Computed values

Calculations on *SiBrI → *SiBr + *I on Mo5Si3(110) (Si-terminated) with rev-vdW-DF2 yield a Si–I distance in the transition state, breaking bond of 2.77 Å, an imaginary frequency of the transition state (magnitude, rigid slab) of 41 1/cm, a total net Bader charge of the adsorbed species in the TS geometry of -0.31 e and a ZPE difference between transition state and initial state of -0.01 eV.